Crystal	Space group	Method	Largest component of the clamped Pockels tensor [pm/V]	Largest n³r at constant strain [pm/V]	Clamped (n³r/ε)_max with ε along the field [pm/V]
N3SO2F	No. 9	at 0 K, r2SCAN+rVV10	2.45	9.0	3.36
SrCa3Sn4O12	Pm	at 0 K, r2SCAN+rVV10	0.27	2.1	0.15